{"compound": "intermetallic CrPd8", "space_group": "#139", "system": "(100) facet, t_film = 12.3 Å", "method": "DFT (r2SCAN)", "remark": "not the ground state", "surface energy [J/m2]": 1.84}